Calculated properties

Calculations on hexagonal Sc<sub>6</sub>NiSn<sub>2</sub> (P-62m, hexagonal) with r²SCAN yield a principal component of the electric field gradient at the nickel site of 7.37 ×10²¹ V/m², a Ni-site field-gradient asymmetry parameter of 0.00, a modulus of the nickel nuclear quadrupole coupling e²Qq/h of 28.9 MHz, a highest NQR transition frequency for Ni of 14.4 MHz, a principal component of the electric field gradient at the tin site of 16.3 ×10²¹ V/m² and a Sn-site field-gradient asymmetry parameter of 0.00. With r²SCAN, we obtain for orthorhombic MoCrIr<sub>2</sub> (Pmm2, orthorhombic) a principal component of the electric field gradient at the molybdenum site of -3.57 ×10²¹ V/m², a Mo-site field-gradient asymmetry parameter of 0.81, a modulus of the molybdenum nuclear quadrupole coupling e²Qq/h of 1.90 MHz, a highest NQR transition frequency for Mo of 0.519 MHz, a principal component of the electric field gradient at the chromium site of -1.48 ×10²¹ V/m² and a Cr-site field-gradient asymmetry parameter of 0.61. With r²SCAN, we obtain for tetragonal Ba<sub>2</sub>CaMg (P4/mmm, tetragonal) a principal component of the electric field gradient at the barium site of -0.27 ×10²¹ V/m², a Ba-site field-gradient asymmetry parameter of 0.00, a modulus of the barium nuclear quadrupole coupling e²Qq/h of 1.52 MHz, a highest NQR transition frequency for Ba of 0.758 MHz, a principal component of the electric field gradient at the calcium site of 0.38 ×10²¹ V/m² and a Ca-site field-gradient asymmetry parameter of 0.00. With r2SCAN+rVV10, we obtain for Ca2PdBi2 (C2/m) a principal component of the electric field gradient at the palladium site of 4.33 ×10²¹ V/m², a Pd-site field-gradient asymmetry parameter of 0.61, a modulus of the palladium nuclear quadrupole coupling e²Qq/h of 69.0 MHz and a highest NQR transition frequency for Pd of 19.5 MHz.